Simulation summary

CoPtNi2 (No. 10); SevenNet-0 (machine-learned potential) (remark: without LO-TO splitting); highest zone-center phonon: 262 cm-1
ordered GaSe0.5S0.5 (No. 187), ordering with P-6m2 symmetry, 0% of pairs unlike; PBE+D3; computed band gap: 1.10 eV
WRe3Se3Te5 (No. 156); rev-vdW-DF2; volume: 23.7 Å³/atom
Sn2PtS3Se3 (No. 8), biaxially strained by +2.4% in the (001) plane, cell otherwise fixed; rVV10; energy relative to the unstrained cell: 12.68 meV/atom; mean in-plane stress, positive in tension: 3.396 GPa